{"formula": "single Ir adatom at a B step (with a triangular microfacet) of fcc Co(111)", "xc": "r2SCAN+rVV10", "remark": "this method missed its lab check on barriers; the adatom is metastable, as it's lower once it enters or rearranges the surface", "hopping barrier on the upper terrace [eV]": 0.049, "hopping barrier along the step's foot [eV]": 0.397, "barrier for descending the step by a hop, from its upper edge [eV]": 1.241, "Ehrlich-Schwoebel barrier by a hop (descent saddle less terrace saddle) [eV]": 1.099, "barrier for descending the step by exchange, from its upper edge [eV]": 0.025, "Ehrlich-Schwoebel barrier by exchange (descent saddle less terrace saddle) [eV]": -0.116}
{"formula": "reaction Al(CH3)3* → Al(CH3)2* + CH3* on Al-terminated θ-CuAl2(001) precovered with 2.2 hfac per nm²", "case": "1.83 nm² cell, hfac: hexafluoroacetylacetonate", "xc": "RPBE//rev-vdW-DF2", "remark": "the layer rearranges into a lower form than its reference; the surface itself rearranges; the layer has a lower arrangement that the search missed; counts from the reactant's rearranged layer; the search may have missed a lower arrangement of the layer", "reverse activation barrier from the separately adsorbed products [eV]": 1.08}
{"formula": "reaction Hf(CH3)(NH2)Cp2* → Hf(NH2)Cp2* + CH3* on Hf/N-terminated HfN(100)", "xc": "optB88-vdW//rev-vdW-DF2", "remark": "this method puts whole depositions too far uphill", "reaction energy (each species adsorbed separately) [eV]": -0.33}
{"formula": "the second transition state in the aqueous cleavage of the Si-O bond of Si(OH)3-OB(OH)2 (a cluster model of borosilicate glass) by H3PO4 with H3O⁺", "case": "3 further explicit waters, etchant at 1 mol/L, its parts already together, associative path; at this point: H transfer", "xc": "ωB97M-V/SMD//B3LYP-D4", "Si-O Wiberg bond order (bond to the leaving group)": 0.45, "intrinsic atomic orbital charge on the central Si [e]": 1.88, "intrinsic atomic orbital charge on the leaving O [e]": -0.78}
{"formula": "freestanding (001)-oriented ZrO2 thin film 8 cation layers thick, cut from the ferroelectric orthorhombic Pca2_1 phase", "case": "polar axis along c, 1×2 supercell, 1 O²⁻ transferred from the negative to the positive surface per 53 Å²", "xc": "one-shot HSE06 on r2SCAN+rVV10 orbitals and geometries", "remark": "not checked against measurements; the k-mesh can miss a band edge", "electron affinity (polarization's positive face) [eV]": 3.11, "computed band gap (counting any surface states) [eV]": 5.03}
{"formula": "the gas-phase dissociative ionization e⁻ + LaCl3(py) → LaCl3 + pyridine⁺ + 2 e⁻", "case": "py: pyridine", "xc": "PBE0-D3(BJ)//ωB97X-D3(BJ)", "remark": "not checked against measurements", "thermochemical threshold energy at 0 K [eV]": 10.32}
{"formula": "titanium monosilicide", "sg": "Pnma, #62", "case": "Ar bound to the Ti vacancy, Ar coordinated by 7 Si and 4 Ti", "xc": "r²SCAN", "remark": "rough, from a coarse k-mesh", "relaxation volume [Å³]": 15.3}
{"formula": "silver interstitial near the heterointerface of an amorphous HfO2 film on amorphous InGaZn4O7", "case": "d = 3.7 Å into a-InGaZn4O7 (interface 2), coordination 4 O for charge +5 and 3 O + 3 Zn for charge +1", "xc": "HSE06", "remark": "one site in one model; the defect moves or rebonds away from this site; its depth differs with its charge; this method missed its lab check", "isotropic Ag-107 hyperfine coupling of the atom with the most spin (charge state +4) [MHz]": 112.6}